First-principles data

Within rev-vdW-DF2, solid La(diglyme)(hfac)3 (molecular crystal, space group P21/c, 4 formula units per primitive cell, hypothetical packing copied from the Pr analogue, an ordered model of a disordered crystal) is found to have an average La-O bond distance of 2.549 Å, a shortest F···H contact between neighbouring molecules of 2.42 Å, a shortest O···H contact between neighbouring molecules of 2.50 Å and a shortest intermolecular d(F···F) of 2.77 Å.